Calculated properties

BEEF-vdW gives the (110) surface plane of TiRuFeAl [F-43m] (4.2 Å thick film) (remark: doubtful) a DOS within ~0.2 eV of E_F of 0.902 states/eV per atom, a spin polarization near the Fermi level of -50.59 % and a max. atomic spin moment m_s of 1.864 μ_B. r²SCAN+rVV10 gives a neutral O vacancy (next to 2 Mg and 2 Ni) in MgNi2O5 [C2221] (32-atom cell) a total magnetization of the cell of 0.000 μ_B and a max. atomic spin moment m_s of 1.618 μ_B.